Simulation summary

| compound | system | theory | remark | result |
|---|---|---|---|---|
| Ga-doped wurtzite Al0.75Sc0.25N with Ga on 8.33% of cation sites | (0001) film at -1% biaxial strain, one quasi-random Al32Sc12Ga4N48 cell | PBEsol | not checked against measurements | a-axis lattice constant 3.197 Å; unit-cell parameter c 5.074 Å |
| wurtzite Al0.833Mg0.083Ti0.083N, 180° domain wall, (10-10) wall plane | the zigzag inversion boundary IDB*, one random arrangement of 216 sites | r2SCAN+rVV10 | - | single-domain lattice constant a 3.146 Å; c-axis length of the single-domain crystal 4.982 Å |
| polar orthorhombic (Pca21) ZrO2 with In on 6.25% of the cation sites and compensating vacancies on 1.56% of the O sites | (111) film at 0% biaxial strain, one quasi-random Zr30In2O63 cell | PBEsol | not checked against measurements | a-axis lattice constant 5.265 Å; b 5.059 Å; unit-cell parameter c 5.085 Å |
| Pca2₁ ZrO2 with 6.25% La on cation sites, compensated by vacancies on 1.56% of O sites | (001) film at -3% biaxial strain, one quasi-random Zr30La2O63 cell | r2SCAN+rVV10 | not checked against measurements | a-axis lattice constant 5.141 Å; b 4.934 Å; unit-cell parameter c 5.244 Å |
| polar orthorhombic (Pca21) HfO2 with Gd on 3.12% of the cation sites, Sc on 3.12% of the cation sites and compensating vacancies on 1.56% of the O sites | stress-free, one quasi-random Hf30GdScO63 cell | PBEsol | not checked against measurements | a-axis lattice constant 5.233 Å; b 5.030 Å; unit-cell parameter c 5.066 Å |
| wurtzite Zn0.67Mg0.33O with Sn on 2.08% of the cation sites and compensating vacancies on 2.08% of the cation sites | stress-free, one quasi-random Zn30Mg16SnO48 cell | r2SCAN+rVV10 | not checked against measurements | a-axis lattice constant 3.265 Å; unit-cell parameter c 5.086 Å |
| (Al, Mo) co-doped rutile TiO2 with 2 Al and 1 Mo on Ti sites in 8 formula units | lowest arrangement found, stress-free, space group Imm2, the ideal rutile cell's axes a ≤ b | PBEsol | not checked against measurements | a-axis lattice constant 4.574 Å; lattice constant b 4.574 Å; c-axis length 2.927 Å; V/Z 30.61 Å^3; maximum lattice angle deviation from 90° 1.6 ° |
| GaN with 8.33% cation-site B doping in the layered-hexagonal (h-BN-type) phase, layers held planar | clamped to the wurtzite phase's (0001) plane at -1% biaxial strain, one quasi-random Ga44B4N48 cell | LDA | not checked against measurements | a-axis lattice constant 3.070 Å; unit-cell parameter c 5.283 Å |